Computed values

Formula; Space group; Method; Rigidity modulus [GPa]; Modulus of elasticity in tension [GPa]
orthorhombic B4 Fe1 Y1; Pbam; r²SCAN; 189; 429
rhombohedral Bi1 Sb1 Se2 Te1; R3m; r²SCAN; 14; 35
HfTa2O6; P42/mnm; r²SCAN; 100; 266
rhombohedral C4 Ta1 Ti2 W1; R-3m; r²SCAN; 220; 533
MoRe2B6; Cmcm; r²SCAN; 274; 647
rhombohedral Cu3 S5 Zn2; R3m; r²SCAN; 26; 70
PdV2Se6; C2/m; r2SCAN+rVV10; 22; 56
orthorhombic B3 Ta2 Ti1; Cmcm; r2SCAN+D4; 222; 527
hexagonal Al6 Ga1 Sb7; P63; r²SCAN; 32; 81
orthorhombic Mg4 S1 Te3; Pmm2; r2SCAN+rVV10; 15; 40
MgFeH3; Pm-3m; r²SCAN; 77; 192
MgZn3Se4; I-42m; r²SCAN; 26; 68
tetragonal Be5 S1 Te4; I-4m2; r2SCAN+rVV10; 46; 112
MgTi2N3; P-3m1; r²SCAN; 179; 430
tetragonal Cu2 Hf1 Zr1; P4mm; r²SCAN; 53; 141
tetragonal Ge1 O6 Te1 Zn1; P42nm; r²SCAN; 105; 269
Ga2GeSbAs; Imm2; r2SCAN+rVV10; 42; 104
Mg3Ni4O8; R-3m; r2SCAN+U; 106; 264
tetragonal As1 La4 S3; I4/mmm; r²SCAN; 44; 111
tetragonal Ge1 Mn2 O6; P42/mnm; r2SCAN+U; 135; 343
Sc3Al8Ge; C2/m; r²SCAN; 64; 156
trigonal Ga4 Hf4 N4 S3; P-3m1; r2SCAN+rVV10; 35; 96
CaLaSiI3; P-3m1; r²SCAN; 7; 17
rhombohedral Cu37 Ga9 Si6; R3m; r²SCAN; 63; 165